DFT results

[r²SCAN+rVV10] (0001) surface of LaF3, ligand transfer F* + Hacac → acac* + HF, which hands acac to a top La atom (originally bonded to 9 F), simulation cell with a 1.33 nm² cross-section parallel to the surface (remark: other bonds change too): O-La distance at the transition state (a bond that the reaction forms) = 2.38 Å, H-F distance at the transition state (a bond that the reaction forms) = 0.97 Å, H-O distance at the transition state (a bond that the reaction breaks) = 1.93 Å, F-La distance at the transition state (a bond that the reaction breaks) = 3.78 Å, lower bound on the transition state's imaginary frequency = 499 cm-1